Computed values

Crystal, Symmetry, Functional, Result
K3Na2Se4I, R3m, HSE06 under pressure (with r²SCAN+rVV10's cells and pressures), dE_g/d(ln V) (HSE06) 0.00 eV; dE_g/d ln V of the lowest direct gap (HSE06) 0.00 eV
zinc-blende silver monoiodide, -, HSE06 under pressure (with r²SCAN+rVV10's cells and pressures), dE_g/d(ln V) (HSE06) 0.19 eV; dE_g/d ln V of the lowest direct gap (HSE06) 0.19 eV
layered antiperovskite Na₄OI₂, -, HSE06 under pressure (with r²SCAN's cells and pressures), dE_g/d(ln V) (HSE06) -3.39 eV; dE_g/d ln V of the lowest direct gap (HSE06) -3.39 eV
Cs₄K₂(O₂)₃, Immm, HSE06 under pressure (with r²SCAN's cells and pressures), dE_g/d(ln V) (HSE06) -3.01 eV; dE_g/d ln V of the lowest direct gap (HSE06) -3.12 eV
cesium hexabromoselenate(IV), Fm3̄m, HSE06 under pressure (with r²SCAN+rVV10's cells and pressures), dE_g/d(ln V) (HSE06) 2.56 eV; dE_g/d ln V of the lowest direct gap (HSE06) 1.60 eV
Tl₄CdI₆ (thallium cadmium iodide), P4/mnc, "HSE06, on r²SCAN+rVV10's cells", dE_g/d(ln V) (HSE06) 2.87 eV; HSE06 bandgap pressure coefficient dE_g/dP -149.9 meV per GPa
Cs₂SiI₆, Fm3̄m, HSE06 under pressure (with r²SCAN+rVV10's cells and pressures), dE_g/d(ln V) (HSE06) 3.21 eV; dE_g/d ln V of the lowest direct gap (HSE06) 3.21 eV
Ba₃P₂Se₈, C2, "HSE06, on r²SCAN's cells", dE_g/d(ln V) (HSE06) 3.38 eV; HSE06 bandgap pressure coefficient dE_g/dP -112.0 meV per GPa
Cs₅S₂Cl, P2₁2₁2₁, "HSE06, on r²SCAN's cells", dE_g/d(ln V) (HSE06) -3.25 eV; HSE06 bandgap pressure coefficient dE_g/dP 286.5 meV per GPa
Tl₂BrCl, R3̄m, HSE06 under pressure (with r²SCAN+rVV10's cells and pressures), dE_g/d(ln V) (HSE06) 4.50 eV; dE_g/d ln V of the lowest direct gap (HSE06) 4.50 eV
KCuZnTe₂ (potassium copper zinc telluride), I4̄m2, HSE06 under pressure (with r²SCAN's cells and pressures), dE_g/d(ln V) (HSE06) -2.92 eV; dE_g/d ln V of the lowest direct gap (HSE06) -3.39 eV
Cu2ZnCl4, I-4, HSE06 under pressure (with r²SCAN+rVV10's cells and pressures), dE_g/d(ln V) (HSE06) -1.17 eV; dE_g/d ln V of the lowest direct gap (HSE06) -1.17 eV